DFT results

| formula | space group | case | theory | formation energy of a 5 nm particle, from slabs that a learned potential relaxed and DFT didn't [eV per atom] |
|---|---|---|---|---|
| Na3SbTe3 | P2_13 | - | r2SCAN+rVV10, with faces that a learned potential relaxed and DFT didn't | -0.691 |
| KHf3O2N2 | R-3m | - | r2SCAN+rVV10, with faces that a learned potential relaxed and DFT didn't | -2.234 |
| Sn6Nb5Se16 | C2 | - | r2SCAN+rVV10, with faces that a learned potential relaxed and DFT didn't | -0.650 |
| Ta2MoAs | P4/nmm | - | r2SCAN+rVV10, with faces that a learned potential relaxed and DFT didn't | -0.129 |
| KZrBi | I4/mmm | face: (0 0 1) | r2SCAN+rVV10, with faces that a learned potential relaxed and DFT didn't | -0.279 |
| Li4SrCu3F12 | Im-3 | - | r2SCAN, with faces that a learned potential relaxed and DFT didn't | -2.693 |
| Na2BaCrO5 | I4/mcm | face: (0 0 1) | r2SCAN, with faces that a learned potential relaxed and DFT didn't | -2.118 |
| RbY5Te14 | P21/m | - | r2SCAN+rVV10, with faces that a learned potential relaxed and DFT didn't | -1.068 |
| Y2Mg2Ru | I4/mmm | - | r2SCAN, with faces that a learned potential relaxed and DFT didn't | -0.030 |
| CaGeAs | P4/nmm | - | r2SCAN+rVV10, with faces that a learned potential relaxed and DFT didn't | -0.659 |
| ZnSnAsP | I2_12_12_1 | - | r2SCAN+rVV10, with faces that a learned potential relaxed and DFT didn't | -0.080 |
| Sr5Pt2Ag2Sb4Cl2 | R-3m | - | r2SCAN, with faces that a learned potential relaxed and DFT didn't | -1.203 |
| Rb2HgSe2 | I4/mmm | - | r2SCAN+rVV10, with faces that a learned potential relaxed and DFT didn't | -0.910 |
| NaInSiO3 | Cc | - | r2SCAN, with faces that a learned potential relaxed and DFT didn't | -2.141 |
| titanium dioxide-II | Pbcn | - | r2SCAN, with faces that a learned potential relaxed and DFT didn't | -3.212 |
| Ta10Te5Se13 | Cmc21 | - | r2SCAN+rVV10, with faces that a learned potential relaxed and DFT didn't | -0.614 |
| Li3CuF6 | Ia-3 | - | r2SCAN+U, with faces that a learned potential relaxed and DFT didn't | -2.518 |
| SrYSb | P4/nmm | - | r2SCAN+rVV10, with faces that a learned potential relaxed and DFT didn't | -0.798 |
| NaP | P212121 | - | r2SCAN, with faces that a learned potential relaxed and DFT didn't | -0.434 |
| GaReO5 | I-4 | - | r2SCAN, with faces that a learned potential relaxed and DFT didn't | -1.697 |
| Mg3V3O8 | R-3m | - | r2SCAN, with faces that a learned potential relaxed and DFT didn't | -2.696 |
| Zr3Pd2InN | Fd-3m | - | PBEsol, with faces that a learned potential relaxed and DFT didn't | -0.789 |
| LiNbO3-type FeScO3 | R3c | - | PBEsol, with faces that a learned potential relaxed and DFT didn't | -2.282 |
| CaTi4Sn3O12 | P21/m | - | r2SCAN, with faces that a learned potential relaxed and DFT didn't | -2.638 |
| KPt2Ge | I4/mcm | face: (0 0 1) | r2SCAN, with faces that a learned potential relaxed and DFT didn't | -0.121 |
| CdIn6SnP8 | F-43m | - | r2SCAN+rVV10, with faces that a learned potential relaxed and DFT didn't | -0.104 |
| Pr2TeSe2 | Pnma | - | r2SCAN, with faces that a learned potential relaxed and DFT didn't | -1.874 |
| Ta3InC2 | P63/mmc | - | r2SCAN+rVV10, with faces that a learned potential relaxed and DFT didn't | -0.314 |
| antimony telluride | Pmma | - | r2SCAN+rVV10, with faces that a learned potential relaxed and DFT didn't | -0.008 |
| Fe2AlB2 MAB phase | - | - | r2SCAN, with faces that a learned potential relaxed and DFT didn't | -0.142 |
| WB6O12 | R-3 | - | r2SCAN, with faces that a learned potential relaxed and DFT didn't | -2.396 |
| KCa2PdSbO6 | C2/c | - | r2SCAN+rVV10, with faces that a learned potential relaxed and DFT didn't | -2.009 |